DFT results

Task: estimate the r²SCAN result for a freestanding [100]-oriented nanowire, 1.31 nm in diameter, of Ag (metallic silver) (space group Fm-3m, No. 225) (32 atoms per repeat).
Answer: mean change in bond length on relaxing from the ideal cut -0.9 % and largest distance between nuclei across the wire 11.7 Å

Q: What does r²SCAN give for a freestanding [001]-oriented nanowire, 1.91 nm in diameter, of CuAl2 (copper dialuminide) (space group I4/mcm, No. 140) (96 atoms per repeat, as Al64Cu32)?
A: The mean change in bond length on relaxing from the ideal cut is -0.3 % and the largest distance between nuclei across the wire is 17.8 Å.

Q: What does r²SCAN give for a freestanding [111]-oriented nanowire, 0.77 nm in diameter, of Au (gold) (space group Fm-3m, No. 225) (19 atoms per repeat) (remark: partly reconstructed from the ideal cut)?
A: The mean change in bond length on relaxing from the ideal cut is 0.4 % and the largest distance between nuclei across the wire is 6.2 Å.

Q: What does r²SCAN give for a free-standing 0.55 nm diameter [100] nanowire of Al (space group Fm-3m) (6 atoms per repeat) (remark: partly reconstructed from the ideal cut)?
A: The mean change in bond length on relaxing from the ideal cut is -0.4 % and the largest distance between nuclei across the wire is 3.4 Å.